Calculated properties

Ta4FeCu3 (space group Pmmm), at the lattice parameters of Hf4FeCu3 | PBEsol+DMFT | long-time d-shell moment in the paramagnet (maximum over sites) 1.111 Bohr magnetons | maximum instantaneous local moment of a d shell 1.986 Bohr magnetons | quasi-particle mass in units of the bare band mass 1.804